DFT results

According to OFR2, YScAg4 (space group C2/m) (+1.5% biaxial strain in the (010) plane) has a density of states within about 0.2 eV of the Fermi energy of 0.403 states/eV per atom, an elastic strain energy of 3.078 meV atom⁻¹ and an average of the two in-plane principal stresses (tension taken as positive) of 1.701 GPa.